According to HSE, CsRbSnCl6 (space group F-43m) has a theoretical largest E_g near the Fermi energy of 3.915 eV and a theoretical electronic gap between occupied and empty levels of 3.915 eV.